rev-vdW-DF2 gives Hf(CH3)Cp2 adsorbed on Si-terminated HfSi(210) (axes b < c < a) a shortest bond from adsorbate Hf to surface Si of 2.67 Å, a shortest bond from adsorbate Hf to surface Hf of 3.21 Å, a shortest bond from adsorbate C to surface Hf of 2.46 Å, a shortest bond from adsorbate H to surface Hf of 2.19 Å, a longest Hf-C bond length within the adsorbate of 2.58 Å and a longest C-C bond length within the adsorbate of 1.44 Å.